Calculated properties

- Tm6Ta5C11 (C2/m): r2SCAN E_form -0.7 eV per atom
- HfTaFeCoAs2 (Pmn21, orthorhombic), (1 0 1) surface plane, no spin: r2SCAN (remark: may be polar) surface energy γ 2.1 J/m^2